First-principles data

GGA-PBEsol gives MoNO₅ in C2/c (external pressure of 4 GPa) a calculated energy gap of 0.00 eV.

MACE-MPA-0 (machine-learned potential) predicts that BaRuN₃ in Cmcm has a bulk modulus K of 76 GPa.

GGA-PBEsol predicts that FeCo₄Al₅ in P4/mmm has a net magnetization of 0.03 μB/atom.

MS-PBEl gives CoPd₇Pt in Imm2 (spins antiparallel between neighbouring (110) planes) a DOS near E_F (about ±0.4 eV) of 1.145 states/eV per atom and a max. atomic spin moment m_s of 2.369 μB.

HSE gives SrInAlSe₄ in P4/nbm (at the lattice parameters of SrGaAlSe₄) a calculated E_g (direct) of 2.991 eV.

PET-MAD-S 1.6 (machine-learned potential) gives ZnSnCl₆ in R3̄ a ΔE_f of -1.14 eV per atom.

r2SCAN+D4+SOC predicts that Xe (xenon) in Fm3̄m (relaxed from fcc) has a volume of 62.2 Å³/atom.

MACE-MPA-0 (machine-learned potential) gives Ca₄Ni₄Pb in C2/m a ΔE_f of -0.19 eV per atom.

EAM (force field) gives Fe₄PtPd₃ in C2/m (remark: without LO-TO splitting) a highest Γ-point phonon frequency of 246 cm⁻¹.

r²SCAN predicts that Zn2MoO5 in C2 has a volume of 12.2 Å³/atom.

AM05 gives Ag10Au2In3Bi in Pmmm (remark: doubtful: it includes the strain energy of another functional's geometry) a ΔE_f of -0.03 eV per atom.

GW (G0W0 from HSE06) predicts that body-centered cubic sulfur(VI) fluoride (external pressure of 6 GPa) has a calculated E_g (direct) of 13.41 eV.

r²SCAN gives CdSiP₂ (cadmium silicon diphosphide) in P4̄m2 a 50th-percentile optical transition energy of 4.573 eV.

HSE predicts that Hg₂Cd₃Te₅ in R3m ((112̄0) biaxial strain, ε = -1%) has a calculated energy gap of 0.68 eV.

r²SCAN gives CH₃N₃O₂Se in P1̄ ((010) biaxial strain, ε = +0.8%) a calculated E_g (direct) of 4.130 eV.

HLE16 gives Rb₂MgCdF₆ in Fm3̄m (remark: doubtful) a harmonic average of the effective mass of holes over crystal directions of 4.611 m₀.

rev-vdW-DF2 predicts that an atomically thin sheet of CrBiS₄ has a DOS near E_F (about ±0.4 eV) of 0.628 states/eV per atom, a spin polarization near the Fermi level of 37.40 % and a max. atomic spin moment m_s of 2.237 μB.

r2SCAN+rVV10 predicts that W₂CrSe₄Te₂ in P3m1 has a calculated energy gap of 0.71 eV.

LAK predicts that Cs2HfBr5I in I4mm (+2% biaxial strain in the (110) plane) (remark: doubtful) has an electron effective mass of 1.66 m₀.

HSE gives chalcopyrite ZnGeP2 in I-42d (-0.5% biaxial strain in the (110) plane) a (110) out-of-plane strain of 0.237 %.

r²SCAN predicts that W2CoNi2Si4 in P3m1 has a unit cell dimension a of 3.716 angstrom, a unit cell dimension c of 10.45 angstrom, a D_calc of 8.725 g/cc and a mean nearest-neighbour (NN) spacing of 2.335 angstrom.

GGA-PBEsol predicts that KCNS in Pbcm has a mean high-frequency relative permittivity of 2.958 and an isotropically averaged refractive index n(λ → ∞) of 1.720. When KCNS (Pbcm) is measured, the refractive index is 1.66 (at 589 nm).

r²SCAN gives CClN in I4mm (external pressure of 3 GPa) a harmonic average of the effective mass of holes over crystal directions of 1.252 m₀.

HISS predicts that FePd₄Au in Pmmm (↑↑ spin arrangement) has a max. atomic spin moment m_s of 3.603 μB.

r²SCAN predicts that K3Nb2S11 in C2/c (remark: doubtful: it includes the strain energy of another functional's geometry) has a ΔE_f of -1.01 eV per atom.

DFT-LDA gives Sc₄Au₃Cu in P4/mmm a volume of 17.8 Å³/atom.

CHGNet 0.3.0 (machine-learned potential) gives Ti₃MoRu₃Co in P4mm a volume of 14.3 Å³/atom.

GGA-PBEsol gives Na₂InGaSe₄ in I4̄ a calculated E_g (direct) of 1.548 eV.

PBEsol+DMFT predicts that Mn₂CoPd₉ in P4/mmm has a largest local d moment surviving at long times in the paramagnet of 4.086 μB and a maximum instantaneous local moment of a d shell of 4.170 μB.

optB88-vdW gives NiSbSe₄ in C2/m (external pressure of 1 GPa) a calculated energy gap of 0.00 eV.

r2SCAN+D3(BJ) gives MgSn₅O₆ in P4mm ((001) biaxial strain, ε = +2%) a volume of 17.7 Å³/atom.

PET-MAD-S 1.6 (machine-learned potential) predicts that Pb₇S₅Se₂ in C2/m has a minimum optical phonon frequency ω_min at the Γ point (imaginary modes negative) of 34.14 cm⁻¹.